Within r²SCAN, monoclinic aluminum tantalum niobium oxide Al2TaNbO8 [Cm, No. 8] ((001) plane strained biaxially by -3%) (remark: doubtful) is found to have a mean electron effective mass of 3.48 electron masses. Within r²SCAN, MoSeTe [P-6m2] (+0.75% biaxial strain in the (0001) plane) is found to have a mean electron effective mass of 0.68 electron masses. Within rev-vdW-DF2, orthorhombic CrSBr [Pmmn, No. 59] (remark: doubtful: the gap is so narrow that the bands may be inverted) is found to have a mean electron effective mass of 0.40 electron masses. hexagonal tungsten molybdenum telluride WMo3Te8 [P-6m2, No. 187] was studied in GGA-PBE, where its mean electron effective mass equals 0.50 electron masses. Within GGA-PBE, monoclinic Zn2SnGeO6 [C2/m, No. 12] is found to have a mean electron effective mass of 0.22 electron masses. cubic NaBaZrTaO6 [F-43m, No. 216] was studied in optB88-vdW, where its mean electron effective mass equals 0.47 electron masses. Within r2SCAN+D3(BJ), BiSbSe3 [C2/m] (remark: doubtful: the gap is so narrow that the bands may be inverted) is found to have a mean electron effective mass of 0.13 electron masses. BaSrTi2O6 [Pm] (+3% uniaxial strain along [100], other dimensions held) was studied in revTPSS, where its mean electron effective mass equals 0.83 electron masses. Within MS2, beta-quartz SiO2 (under 4 GPa pressure) is found to have a mean electron effective mass of 0.52 electron masses. When SiO2 (amorphous) is measured, the electron mass is 0.5 m_e (film, tunnelling effective mass, thermally grown thin oxide, Fowler-Nordheim tunnelling). monoclinic BaSrHfZrO6 [P2/m, No. 10] (under 4 GPa pressure) was studied in LDA, where its mean electron effective mass equals 0.49 electron masses. Within GGA-PBE, thortveitite-type Y2Si2O7 is found to have a mean electron effective mass of 0.53 electron masses. Within GGA-PBEsol, monoclinic gallium aluminum oxide GaAl3O6 [Cm, No. 8] ((001) plane strained biaxially by -1.5%) is found to have a mean electron effective mass of 0.36 electron masses. w-BN [P63mc] (+1.5% uniaxial strain along [0001]) was studied in GGA-PBEsol, where its mean electron effective mass equals 0.41 electron masses. rhombohedral Cu3NbSe3S [R3m, No. 160] was studied in GGA-PBE, where its mean electron effective mass equals 1.14 electron masses. tetragonal lead titanium tin oxide Pb2TiSnO6 [P4/mmm, No. 123] was studied in r²SCAN (remark: doubtful), where its mean electron effective mass equals 0.77 electron masses. tetragonal Na2CaSiO4 [I-42m, No. 121] was studied in r2SCAN+rVV10, where its mean electron effective mass equals 0.47 electron masses. Within LDA, monoclinic magnesium cadmium mercury telluride Mg3Cd4HgTe8 [Pm, No. 6] is found to have a mean electron effective mass of 0.08 electron masses. Within GGA-PBEsol, a 2D form of W2MoS4Se2 is found to have a mean electron effective mass of 0.46 electron masses. rhombohedral GeSi9 [R3m, No. 160] was studied in GFN1-xTB (tight binding), where its mean electron effective mass equals 0.34 electron masses. rhombohedral Ca2SrP2O8 [R-3m, No. 166] was studied in GGA-PBEsol, where its mean electron effective mass equals 1.36 electron masses. MnZrO3 [R3c] was studied in r²SCAN (remark: doubtful), where its mean electron effective mass equals 2.06 electron masses. HfPbSi2O8 [Imm2] (at 5 GPa) was studied in GGA-PBEsol, where its mean electron effective mass equals 0.29 electron masses. Within r²SCAN, tetragonal cadmium indium selenide CdIn2Se4 [P-42m, No. 111] ((001) plane strained biaxially by +0.5%) is found to have a mean electron effective mass of 0.15 electron masses. When unstrained CdIn2Se4 (α, P-42m) is measured, the electron mass is 0.15 m_e (300 K, thermoelectric power). Within GGA-PBE, orthorhombic barium tin zirconium oxide BaSnZr2O6 [Pmm2, No. 25] ((010) plane strained biaxially by -3.6%) is found to have a mean electron effective mass of 0.86 electron masses. rhombohedral ytterbium zinc sulfide YbZnS2 [R-3m, No. 166] was studied in LAK, where its mean electron effective mass equals 0.34 electron masses. Sc2InAlO6 [R3] was studied in GGA-PBEsol, where its mean electron effective mass equals 0.50 electron masses. orthorhombic tantalum niobium bismuth oxide TaNb2BiO10 [Amm2, No. 38] was studied in optB88-vdW, where its mean electron effective mass equals 1.01 electron masses. Within r2SCAN+rVV10, In2SeS [P-6m2] is found to have a mean electron effective mass of 0.14 electron masses. Within PBE+D3(BJ), trigonal aluminum selenide Al2Se3 [P-3m1, No. 164] (uniaxial strain ε = +1.6% along [1-100]) (remark: doubtful: the gap is so narrow that the bands may be inverted) is found to have a mean electron effective mass of 0.26 electron masses. Within GFN1-xTB (tight binding), a 2D form of MoSSe is found to have a mean electron effective mass of 0.57 electron masses. Within GGA-PBEsol, rhombohedral MgZnGaAl3O8 [R3m, No. 160] ((0001) plane strained biaxially by -1.6%) is found to have a mean electron effective mass of 0.34 electron masses. CaZnO2 [R3m] (R3m order with 38% unlike pairs) was studied in r²SCAN, where its mean electron effective mass equals 0.41 electron masses.